## PuAsTe (P4/nmm)
DFT (LDA) results
density of states within about 0.2 eV of the Fermi level: 2.372 states/eV per atom
spin polarisation near the Fermi level: 90.77 %
largest spin moment on one atom: 4.611 μB

## Ge3Se4 (C2/m)
DFT-PBEsol results
density of states within about 0.2 eV of the Fermi level: 0.342 states/eV per atom

## Zr5TaSiC3 (P3m1)
DFT-PBEsol results
density of states within about 0.2 eV of the Fermi level: 0.540 states/eV per atom

## Ni3Tl2SeS (R3m), on the lattice of Pd3Tl2SeS
BEEF-vdW results
density of states within about 0.2 eV of the Fermi level: 1.198 states/eV per atom

## CrB-type VB, -1.5% uniaxial strain along [100]
DFT-PBEsol results
density of states within about 0.2 eV of the Fermi level: 0.306 states/eV per atom
mean Fermi velocity: 4.129 10⁵ m/s
energy relative to the unstrained cell: 3.068 meV/atom
uniaxial stress, positive in tension: -7.160 GPa

## Pt2AgCu3 (P4/mmm)
AM05 results
density of states within about 0.2 eV of the Fermi level: 0.529 states/eV per atom

## RuPd4IrSi3 (Amm2)
optB86b-vdW results
density of states within about 0.2 eV of the Fermi level: 0.582 states/eV per atom

## V4Cu (Fmmm), at 12 GPa
DFT-PBEsol results
density of states within about 0.2 eV of the Fermi level: 1.011 states/eV per atom
shear modulus (Hill average): 66.28 GPa
Young's modulus (Hill average): 182.0 GPa
Poisson's ratio (Hill average): 0.373
longitudinal speed of sound in a polycrystal: 6.620 km/s
transverse speed of sound in a polycrystal: 2.979 km/s